LuK₃Si₃O₉ [Pmn2₁, orthorhombic]; r²SCAN; hole mass along the b-axis: 6.8 m0; m_h* along c: 17 m0; hole effective mass along a: 41 m0
K₅AsS₄F₂ [Amm2, orthorhombic]; r2SCAN+rVV10; energy above the ground-state hull: 68 meV per atom; cohesive energy: 3.44 eV per atom; calculated density: 2.22 g/cm³
TiNb3N4 [Pm-3m]; r²SCAN; unscreened Drude plasma frequency ħω_p: 9.75 eV; position of the lowest plasmon resonance: 16.14 eV; −Re(ε)/Im(ε) at a wavelength of 633 nm: 3.9; solar absorptance of an opaque sample: 11 %; visible light transmittance of a 10 nm film: 42 %; absorptive part ε_2 of the interband dielectric function averaged from 800 to 2500 nm: 14
Co₃OF₅ [Cm, monoclinic]; r2SCAN+U shifted to the HSE06 gap; lowest photon energy with direct absorption coefficient α_dir ≥ 10 μm⁻¹: 2.98 eV; α_direct at λ = 589 nm: 0.00 per μm
Al₂Co₉Nb [P4/mmm, tetragonal]; r²SCAN; C_abs/V of a small sphere in water (400–700 nm): 12 μm²/μm³; C_abs/V of a small sphere in water (700–1350 nm): 4.4 μm²/μm³
InZn₂Pt₄Hf [P4/mmm, tetragonal]; r²SCAN; C_abs/V of a small sphere in water (400–700 nm): 15 μm²/μm³; C_abs/V of a small sphere in water (700–1350 nm): 6.5 μm²/μm³
PtLa₄AsTe₂ [P2/m, monoclinic]; r2SCAN+rVV10; theoretical electronic band gap E_g with SOC included: 0.00 eV
Lu₂Ba₃O₇ [I4/mmm, tetragonal]; HSE06; theoretical band gap: 0.00 eV
SnLaCsBr₆ [P312, trigonal]; r2SCAN+rVV10; conduction-band effective mass: 29.00 m0
Sn₄RhNiSr₂ [Amm2, orthorhombic], Sn-119 Mossbauer data; r²SCAN; average Mössbauer isomer shift (IS) referenced to CaSnO₃ or SnO₂: 1.97 mm/s
CuCe₂KS₄ [Cmcm, orthorhombic]; r²SCAN; theoretical smallest valence-to-conduction band separation at the same k-point: 0.37 eV
Cr₂GaTe₄ [Fd3̄m, cubic]; r2SCAN+rVV10; shear modulus μ: 21.5 GPa; Young's modulus: 57.1 GPa; Poisson's ratio (μ): 0.33; calculated density: 6.01 g/cm³; bulk modulus: 55.0 GPa; universal elastic anisotropy (A_U): 0.82